When I substitutional at the Se site of freestanding single-layer 1T-PtSe2 is calculated with HSE06 (remark: the spin is unsure; such sites, shapes and spins missed their lab check), the total magnetic moment (spin only) in charge state -1 is 2 Bohr magnetons.
We ran rev-vdW-DF2//r2SCAN+rVV10 on bis(tert-butylimido)bis(dimethylamido)molybdenum adsorbed on a full inhibitor layer of trimethoxy(propyl)silane (bound by Si(nPr)(OMe)3 + H* → SiC5H13O2* + CH4O; 2.8 per nm²), less one molecule per cell, on a-SiO2 slab with 4.1 surface OH per nm² (1.45 nm² cell) (remark: not checked against measurements; one patch of a glass that a learned potential made; the slab has a lower form) and found that its energy change on adsorption of the intact molecule (negative if bound) is -0.85 eV.
We ran harmonic transition-state theory on optB88-vdW//rev-vdW-DF2 on MoF2(a) → MoF(a) + F(a) on the Mo(321) facet (remark: the same calculation in rev-vdW-DF2 missed its lab check on barriers) and found that its log10 k_f(200 °C) in s⁻¹ is 12.5, its log10 k_f(300 °C) in s⁻¹ is 12.5, its log10 k_f(400 °C) in s⁻¹ is 12.5 and its base-10 logarithm of the per-site reverse rate constant in s⁻¹ at 300 °C and unit coverages is 6.2.
We ran HSE06 on r2SCAN geometries on an O atom (neighbours Zn at 1.96 Å (which has 4 O), Zn at 1.98 Å (4 O), In at 2.05 Å (4 O); 2.93 Å from the defect) at an O vacancy (charge +2; the missing O was bonded to 1 In and 2 Zn; nearest metals Zn at 1.9 Å, Zn at 2.3 Å, In at 2.4 Å, Zn at 3.3 Å and In at 3.3 Å) in InGaZnO4 quenched into the amorphous state at 270 K ps⁻¹ (remark: such values missed their lab check; a learned potential made the glass; the sign means little, as η is near 1) and found that its ¹⁷O C_Q is 4.25 MHz and its electric field gradient asymmetry parameter is 0.92.
When the gas-phase dissociation GeHF → GeF + H is calculated with PBE0-D3(BJ)//ωB97X-D3(BJ) (remark: not checked against measurements), the bond cleavage energy at 0 K is 2.71 eV.
We ran r2SCAN + defect scattering theory on off-center C on Si's site in PdSi [Pnma] (remark: not checked against measurements) and found that its isotropic average of the dilute-limit defect resistivity per at.% is 26.6 μΩ cm per at.%, its specific residual resistivity along the a axis (dilute limit) is 18.4 μΩ cm per at.%, its b-axis residual resistivity per atomic percent in the dilute limit is 28.0 μΩ cm per at.% and its residual resistivity increase per at.% of defects along [001], dilute limit is 33.5 μΩ cm per at.%.
We ran r2SCAN+rVV10 on an Zr adatom on suspended graphene containing a divacancy (DV) (where it lands) (remark: this method missed its lab check) and found that its out-of-plane distance from the centre plane of the sheet is 1.11 Å.
We ran r2SCAN on an O atom (bonded to 1 Ga and 2 Zn; 3.22 Å from the defect) at an O vacancy (charge +2; the missing O was bonded to 1 In and 2 Ga; nearest metals Ga at 2.1 Å, In at 2.4 Å, Ga at 2.5 Å, Ga at 3.2 Å and Ga at 3.4 Å) in amorphous mixed oxide of indium, gallium and zinc in the atomic proportions 1:2:1 (remark: such values missed their lab check; a learned potential made the glass) and found that its ¹⁷O C_Q is 3.85 MHz and its electric field gradient asymmetry parameter is 0.83.
When a free pair of neutral krypton and technetium atoms (lowest electronic state found, classical scattering by the repulsive part of the potential, by centre-of-mass energy) is calculated with scalar-relativistic LDA (remark: not checked against measurements), the momentum transfer cross-section σ_mt at a collision energy of 100 eV is 4.71 Å², the momentum transfer cross-section σ_mt at a collision energy of 300 eV is 3.00 Å², the momentum transfer cross-section σ_mt at a collision energy of 1000 eV is 1.62 Å² and the momentum transfer cross-section σ_mt at a collision energy of 3000 eV is 0.847 Å².
We ran rev-vdW-DF2 on AlCl/Co(0001) and found that its nearest surface Co distance from adsorbate Al is 2.41 Å and its length of the Al–Cl bond in the adsorbed state is 2.10 Å.
When a free-standing (211) film of 5 cation layers cut from antipolar orthorhombic (Pbca) ZrO2 (indexed on a 10.1 × 5.3 × 5.1 Å cell, at +1.5% biaxial strain, bare) is calculated with one-shot HSE06 on r2SCAN+rVV10 orbitals and geometries (remark: not checked against measurements; the k-mesh can miss a band edge), the VBM depth below the mean vacuum level of the two faces is 7.71 eV, the EA (average of both surfaces) is 2.54 eV and the computed E_g (counting any surface states) is 5.17 eV.
When an O atom (bonded to 3 Al at 1.79 to 2.19 Å and 1 Hf at 2.34 Å; 2.4 Å from the defect's centre; 1.5 Å into the amorphous Al2O3 from the interface) at an O vacancy (charge +2; 0.3 Å into the amorphous Al2O3 from the interface) in a stack of amorphous Al2O3 with an amorphous HfO2 overlayer is calculated with HSE06 ΔSCF (remark: atoms' shifts narrowly missed their lab check; one small model of the interface; includes a wider rearrangement of the stack; atoms move off their sites; the defect has rebonded away from its first site), the O 1s CLS vs. the same atom with the defect absent is 0.64 eV.
When the (0001) I1 intrinsic stacking fault in beryllium oxide [P6_3mc] (under 2% tensile biaxial strain in the plane, repeated every 50 Å) is calculated with r2SCAN (remark: not checked against measurements), the computed bandgap narrowing is 0.031 eV, the valence-band offset relative to the perfect crystal (positive when the edge is higher) is 0.010 eV and the conduction band offset relative to the perfect crystal (positive upward) is -0.021 eV.
We ran HSEsol on B on Si's site next to a vacancy of O in HfSiO4 [I41/amd] (in its lowest form at each charge) (remark: the supercell may bias an open shell's anisotropy; not checked against measurements) and found that its dE_f/dε for biaxial strain in the (001) plane, tension positive, q = 0 is 70 meV/%, its strain derivative of the defect formation energy for uniaxial stress along [100] (tensile strain positive), charge state 0, minimum over defect orientations is 19 meV/% and its highest slope of formation energy vs. tensile strain among defect orientations, uniaxial stress along [100], charge 0 is 47 meV/%.
We ran HSE06 (partly with r2SCAN force constants) + T-matrix and Boltzmann transport on Y on the Al site (Y_Al) in zinc-blende aluminum phosphide [F-43m] (neutral, 1e20 defects/cm³) (remark: the same calculation in r2SCAN missed its lab check; from a small supercell, whose images affect the defect strongly) and found that its relative lowering of the 300 K lattice thermal conductivity is 59 % and its excess thermal resistivity at room temperature is 14 m K/kW.
We ran r2SCAN on Be on the In site (Be_In) in ordered In0.125Al0.875N [Cm] (an ordered alloy) and found that its minimum Be–N interatomic distance in charge state 0 is 1.71 Å, its off-center distance of the Be dopant, charge state 0 is 0.41 Å, its minimum Be–N interatomic distance in charge state -1 is 1.81 Å and its off-center distance of the Be dopant, charge state -1 is 0.03 Å.
When vacant O site near the junction of Al2O3 with the (001) surface of Si (1.4 Å into the amorphous Al2O3 from interface 1, the upper (001) face of Si against Al2O3, at a site bonded to 2 Al + 1 Si) is calculated with HISS (remark: one site in one model; a lower structure may be missing; the same calculation in HSE06 missed its lab check), the E_t − E_v (+2/+1), Si is 0.09 eV.
We ran HSE06 ΔSCF on r2SCAN+rVV10 geometries on an Al atom (bonded to 3 Cl, and to 2 O of the surface) of intact adsorbed AlCl3 on monoclinic HfO2(-111) hydroxylated to 2.3 bridged and 2.3 terminal OH groups/nm² (coverage 0.76 per nm²) (remark: its lab check passed, but had no case like this; its calibration, in a metal, may not carry over) and found that its binding energy E_b of the aluminum 2p3/2 level with respect to the vacuum level of the surface without adsorbates (calibrated to one measured line) is 79.58 eV.
We ran optB86b-vdW on 3-layer H-phase MoTe2 with the stacking sequence AbA-BaB-AbA (sites lettered from the bottom, anions in capitals) (remark: not checked against measurements) and found that its computed E_g is 0.87 eV.
We ran HSE06 on Au on the Ti site (Au_Ti) in rutile titanium dioxide (remark: spin-orbit coupling matters here, and is left out; less sure for a partly filled d or f shell; the host's gap is unsure) and found that its transition level ε(−/+) measured from the VBM is 1.62 eV, its transition level ε(−/+) measured down from the CBM is 1.79 eV, its transition level ε(2−/−) measured from the VBM is 2.31 eV, its transition level ε(2−/−) measured down from the CBM is 1.10 eV, its transition level ε(3−/2−) measured from the VBM is 2.56 eV and its transition level ε(3−/2−) measured down from the CBM is 0.85 eV.
When the gas-phase reaction SiCl2(OMe2) → SiCl2 + Me2O is calculated with a collision-limit estimate on ωB97M-V//PBE0-D3(BJ) (remark: not checked against measurements), the log10 of an upper bound on the high-pressure rate constant in s⁻¹ at 200 °C is 10.6, the log10 of an upper bound on the high-pressure rate constant in s⁻¹ at 300 °C is 11.8 and the log10 of an upper bound on the high-pressure rate constant in s⁻¹ at 400 °C is 12.6.
When the gas-phase dissociative ionization e⁻ + PH2Me → PH2 + CH3⁺ + 2 e⁻ is calculated with B2GP-PLYP-D3(BJ)//ωB97X-D3(BJ) (remark: not checked against measurements), the thermochemical reaction threshold ΔE(0 K) is 12.69 eV.
We ran transition-state theory on RPBE with PBEsol's prefactor on an aluminum adatom on palladium (111) (remark: the same calculation in r2SCAN+rVV10 missed its lab check on barriers; the slab's magnetism may be an artefact) and found that its adatom hop rate per path along the easy diffusion direction at 25 °C is 1.1e+10 s⁻¹, its adatom hop rate per path along the easy diffusion direction at 100 °C is 3.5e+10 s⁻¹ and its adatom hop rate per path along the easy diffusion direction at 250 °C is 1.4e+11 s⁻¹.
When bis(ethylcyclopentadienyl)ruthenium adsorbed on a full inhibitor layer of HCOOH (bound by HCOOH → CHO2* + ½ H2; 7.6 per nm²), less one molecule per cell, on bare (0001) face of ruthenium (1.57 nm² cell) is calculated with r2SCAN+rVV10 (remark: not checked against measurements), the energy change on adsorption of the intact molecule (negative if bound) is -0.90 eV.